Formula	Symmetry	experiment	Functional	Formation energy [eV per atom]
cubic CdIrNaH6	F-43m	-	r²SCAN	-0.27
tetragonal ZnNaP	P4/nmm	-	r²SCAN	-0.53
hexagonal Pb3Cs	P63/mmc	-	GGA-PBEsol	-0.11
Rb2AgNbSe4	Fddd	-	r2SCAN+rVV10	-1.08
cubic Be3Pd	Pm-3m	-	r²SCAN	-0.27
tetragonal GaZn2Nb	P4/mmm	-	r²SCAN	-0.31
tetragonal MoBeSr2N4	I-4	-	GGA-PBE	-0.77
hexagonal ScI3O9	P63	-	r²SCAN	-0.99
monoclinic TlRbC4O4	Cm	-	r²SCAN	-0.88
tetragonal IrRh2H2	I4/mmm	-	r²SCAN	0.12
tetragonal PdTa4Hf2	I4/mmm	-	r²SCAN	-0.19
monoclinic Sn2InCl5	C2/m	-	r2SCAN+rVV10	-1.11
orthorhombic CoHoSi2	Cmcm	-	r²SCAN	-0.75
TlTa2S4	R-3m	-	r2SCAN+rVV10	-1.09
orthorhombic GeB2O5	C2221	-	r²SCAN	-2.23
tetragonal CuBa2O4	I4/mmm	-	r²SCAN	-1.93
hexagonal SnCu2Li	P63/mmc	-	r2SCAN+rVV10	-0.19
BaPr2ZnS5	I4/mcm	-	r²SCAN	-2.10
tetragonal SnCdY	P4/nmm	-	r²SCAN	-0.54
trigonal Sn2AuCu	P-3m1	-	r²SCAN	-0.08
tetragonal TaO2F	P4/mmm	-	r²SCAN	-3.12
rhombohedral NbCaN2	R-3m	-	r²SCAN	-1.38
rhombohedral NaBO2	R-3c	formation enthalpy = -977 kJ/mol (298 K)	r²SCAN	-2.44
RbAg3Te2	C2/m	-	r²SCAN	-0.47
Li2Ga3	R-3m	-	r²SCAN	-0.20
tetragonal ThAsS	P4/nmm	-	r2SCAN+rVV10	-1.79
monoclinic Cs2HAsO4·2H2O	P21/c	-	r2SCAN+rVV10	-1.48
TiSiS	I4/mmm	-	r²SCAN	-0.97
orthorhombic ZrDy2S4	Cmmm	-	GGA-PBEsol	-1.99
K2TiAs2O6	R-3m	-	r²SCAN	-2.08
trigonal InTe	P-3m1	InTe (I4/mcm): formation enthalpy = -17.2 kcal/mol, or -0.373 eV/atom (298 K)	r2SCAN+rVV10	-0.43
rhombohedral SnTlAs	R3m	-	r2SCAN+rVV10	-0.07